Calculated properties

Calculations on the band of the O-H stretch of hydrogen-bonded OH bonded to Si (the lower in wavenumber of 2 such; one mode per cell) at the reacting site after the step Si-O-H* + HfCl4 → Si-O-HfCl3* + HCl (earlier: SiCl4 binds at O-H and loses Cl as HCl, then H2O replaces the grafted group's Cl with OH, releasing HCl (three times)) on OH-terminated α-cristobalite SiO2(101) with 4.9 single Si-OH groups per nm² (1.6 nm² cell) with PBEsol (remark: not checked against measurements; the product may have lower forms; rough, from few k-points) yield an IR intensity per cell summed over both in-plane directions of 1500 km/mol.